Computed values

## amorphous InGaZnO4 containing an O_i defect, at a site where it rests at charge 0 as a peroxide ion, with O bonded to Ga at 2.05 Å, and O bonded to In at 2.15 Å, In at 2.21 Å, In at 2.65 Å
r2SCAN results
remark: a learned potential made the glass; not checked against measurements, and a related check on crystals missed; a single hole may be bound too weakly; one site in one model
effective Hubbard correlation energy U of the defect: -0.09 eV

## Si vacancy close to the SiO2/4H-SiC interface, SiO2 covering both polar faces of the 4H-SiC, SiO2/4H-SiC(0001) (Si face) interface 1, site in the 4H-SiC 3.2 Å from the interface, 4 C neighbours
TASK results
remark: one site in one model; the defect moves or rebonds away from this site; the same calculation in HSE06 missed its lab check
disproportionation energy U_eff for 2 D^q → D^(q+1) + D^(q−1), q = +1: 1.01 eV
disproportionation energy U_eff for 2 D^q → D^(q+1) + D^(q−1), q = 0: -1.49 eV
disproportionation energy U_eff for 2 D^q → D^(q+1) + D^(q−1), q = -1: 1.26 eV